{"compound": "TaNb₂CN₂", "space_group": "Immm", "system": "(001) slab, 14.0 Å slab", "method": "LDA", "mean distance to the nearest neighbour [Å]": 2.136, "distance between the film's outermost nuclei [Å]": 12.32, "shortest distance between two atoms [Å]": 2.063}
{"compound": "alpha-Li₃N", "system": "(101̄0) slab, 9.4 Å slab", "method": "PBEsol", "mean distance to the nearest neighbour [Å]": 2.005, "distance between the film's outermost nuclei [Å]": 8.362, "shortest distance between two atoms [Å]": 1.925}
{"compound": "Cu₃Al", "space_group": "Pmmn", "system": "(001) slab, 9.0 Å slab", "method": "PBE", "mean distance to the nearest neighbour [Å]": 2.556, "distance between the film's outermost nuclei [Å]": 7.351, "shortest distance between two atoms [Å]": 2.543}
{"compound": "wolframite NiWO₄", "system": "(001) slab, 5.0 Å slab", "method": "PBE", "mean distance to the nearest neighbour [Å]": 1.817, "distance between the film's outermost nuclei [Å]": 4.282, "shortest distance between two atoms [Å]": 1.798}
{"compound": "β-brass (CuZn)", "space_group": "Pm-3m", "system": "(110) surface, 10.5 Å film", "method": "PBE", "mean distance to the nearest neighbour [Å]": 2.547, "distance between the film's outermost nuclei [Å]": 8.639, "shortest distance between two atoms [Å]": 2.522}
{"compound": "InSbSTe₂", "space_group": "R3m", "system": "2D sheet, 3-layer", "method": "PBE+D3(BJ)", "mean distance to the nearest neighbour [Å]": 2.851, "height between the outermost atoms [Å]": 25.57, "mean spacing of the layers [Å]": 9.394}
{"compound": "alpha-LiAlO₂", "system": "(112̄0) slab, 5.7 Å slab", "method": "PBE", "mean distance to the nearest neighbour [Å]": 1.854, "distance between the film's outermost nuclei [Å]": 4.300, "shortest distance between two atoms [Å]": 1.778}
{"compound": "MnZn3", "space_group": "P63/mmc", "system": "(0001) surface, 4.3 Å film", "method": "PBE", "mean distance to the nearest neighbour [Å]": 2.605, "distance between the film's outermost nuclei [Å]": 2.583, "shortest distance between two atoms [Å]": 2.605}
{"compound": "CoNiBr₄", "space_group": "P2/m", "system": "2D sheet, 1-layer-thick film", "method": "rev-vdW-DF2", "mean distance to the nearest neighbour [Å]": 2.536, "height between the outermost atoms [Å]": 2.897, "lattice constant a [Å]": 3.605, "lattice constant b [Å]": 6.356}
{"compound": "FePd", "space_group": "R3̄m", "system": "(101̄0) slab, 3.9 Å slab", "method": "PBE", "mean distance to the nearest neighbour [Å]": 2.495, "distance between the film's outermost nuclei [Å]": 2.908, "shortest distance between two atoms [Å]": 2.334}
{"compound": "CuS2", "space_group": "Pnnm", "system": "(100) surface, 11.8 Å film", "method": "PBE", "mean distance to the nearest neighbour [Å]": 2.155, "distance between the film's outermost nuclei [Å]": 11.09, "shortest distance between two atoms [Å]": 2.045}
{"compound": "TiV₃Al₂C₂", "space_group": "P3m1", "system": "(112̄0) slab, 7.3 Å slab", "method": "PBEsol", "mean distance to the nearest neighbour [Å]": 2.135, "distance between the film's outermost nuclei [Å]": 5.975, "shortest distance between two atoms [Å]": 1.893}
{"compound": "ordered Ba₀.₅Ca₀.₅F₂", "space_group": "R3̄m", "system": "(112̄0) slab, 6.2 Å slab", "method": "PBEsol", "mean distance to the nearest neighbour [Å]": 2.360, "distance between the film's outermost nuclei [Å]": 4.285, "shortest distance between two atoms [Å]": 2.247}
{"compound": "BiSbS₃", "space_group": "P2₁/m", "system": "2D sheet, 1-layer-thick film", "method": "PBE+D3(BJ)", "mean distance to the nearest neighbour [Å]": 2.665, "height between the outermost atoms [Å]": 6.579, "lattice constant a [Å]": 3.931, "lattice constant b [Å]": 6.885}
{"compound": "CsCl-type CoAl", "system": "(110) slab, 3.9 Å slab", "method": "LDA", "mean distance to the nearest neighbour [Å]": 2.427, "distance between the film's outermost nuclei [Å]": 2.289, "shortest distance between two atoms [Å]": 2.427}
{"compound": "B₂O₃", "space_group": "R3̄c", "system": "2D sheet, 2-layer", "method": "r²SCAN+rVV10", "mean distance to the nearest neighbour [Å]": 1.367, "height between the outermost atoms [Å]": 3.031, "mean spacing of the layers [Å]": 3.012}
{"compound": "Cr₃TaCN₃", "space_group": "P3m1", "system": "(112̄0) slab, 5.5 Å slab", "method": "PBEsol", "remark": "doubtful", "mean distance to the nearest neighbour [Å]": 1.901, "distance between the film's outermost nuclei [Å]": 4.333, "shortest distance between two atoms [Å]": 1.834}
{"compound": "ZnO", "space_group": "F4̄3m", "system": "(110) slab, 8.1 Å slab", "method": "r2SCAN", "mean distance to the nearest neighbour [Å]": 1.921, "distance between the film's outermost nuclei [Å]": 6.452, "shortest distance between two atoms [Å]": 1.857}
{"compound": "δ-Ni2Al3", "space_group": "P-3m1", "system": "(0001) surface, 4.9 Å film", "method": "PBE", "mean distance to the nearest neighbour [Å]": 2.438, "distance between the film's outermost nuclei [Å]": 3.268, "shortest distance between two atoms [Å]": 2.432}
{"compound": "hcp Ru", "system": "(101̄0) slab, 14.0 Å slab", "method": "PBEsol", "mean distance to the nearest neighbour [Å]": 2.612, "distance between the film's outermost nuclei [Å]": 12.22, "shortest distance between two atoms [Å]": 2.588}
{"compound": "ordered Ga₀.₄Al₀.₆Sb", "space_group": "C2", "system": "(100) slab, 19.4 Å slab", "method": "PBEsol", "mean distance to the nearest neighbour [Å]": 2.660, "distance between the film's outermost nuclei [Å]": 18.25, "shortest distance between two atoms [Å]": 2.616}
{"compound": "rock-salt ScP", "space_group": "Fm3̄m", "system": "(001) slab, 10.6 Å slab", "method": "PBE", "mean distance to the nearest neighbour [Å]": 2.617, "distance between the film's outermost nuclei [Å]": 8.132, "shortest distance between two atoms [Å]": 2.575}
{"compound": "beta-SrSi2", "space_group": "I41/amd", "system": "(100) surface, 4.4 Å film", "method": "PBEsol", "mean distance to the nearest neighbour [Å]": 2.559, "distance between the film's outermost nuclei [Å]": 2.768, "shortest distance between two atoms [Å]": 2.312}
{"compound": "CaCdI₄", "space_group": "P2/m", "system": "2D sheet, 4-layer", "method": "PBE+D3(BJ)", "mean distance to the nearest neighbour [Å]": 3.037, "height between the outermost atoms [Å]": 24.32, "mean spacing of the layers [Å]": 6.905}
{"compound": "CaF2-type NiSi₂", "system": "(110) slab, 9.5 Å slab", "method": "PBEsol", "mean distance to the nearest neighbour [Å]": 2.302, "distance between the film's outermost nuclei [Å]": 7.696, "shortest distance between two atoms [Å]": 2.262}
{"compound": "zinc-blende InP", "system": "(110) slab, 16.6 Å slab", "method": "PBEsol", "mean distance to the nearest neighbour [Å]": 2.530, "distance between the film's outermost nuclei [Å]": 15.02, "shortest distance between two atoms [Å]": 2.510}
{"compound": "SnZnSe₂", "space_group": "R3m", "system": "2D sheet, 2-layer", "method": "PBE+D3(BJ)", "mean distance to the nearest neighbour [Å]": 2.566, "height between the outermost atoms [Å]": 12.76, "mean spacing of the layers [Å]": 7.876}
{"compound": "alumotantite (AlTaO₄)", "system": "(010) slab, 17.1 Å slab", "method": "PBE", "mean distance to the nearest neighbour [Å]": 1.864, "distance between the film's outermost nuclei [Å]": 15.83, "shortest distance between two atoms [Å]": 1.780}
{"compound": "Ti₂O", "system": "thin (101̄1)-oriented layer, about 11 Å thick, with nickel in place of the outermost titanium", "method": "PBE", "mean distance to the nearest neighbour [Å]": 2.061, "height between the outermost atoms [Å]": 9.607, "distance from a replaced site to the nearest atom of the rest of the film [Å]": 2.376}
{"compound": "YScInN₃", "system": "thin (010)-oriented layer, ~7 Å thick, indexed on the ordered crystal's axes, outermost Y replaced by La", "method": "PBE", "mean distance to the nearest neighbour [Å]": 2.299, "height between the outermost atoms [Å]": 5.133, "distance from a replaced site to the nearest atom of the rest of the film [Å]": 2.459}
{"compound": "Ga2TeS", "space_group": "R3m", "system": "sheet, 1 layer", "method": "r²SCAN+D3(BJ)", "mean distance to the nearest neighbour [Å]": 2.463, "height between the outermost atoms [Å]": 4.722, "lattice constant a [Å]": 3.847}
{"compound": "WGeSi", "space_group": "Cm", "system": "(010) slab, 9.2 Å slab", "method": "PBEsol", "mean distance to the nearest neighbour [Å]": 2.547, "distance between the film's outermost nuclei [Å]": 7.322, "shortest distance between two atoms [Å]": 2.493}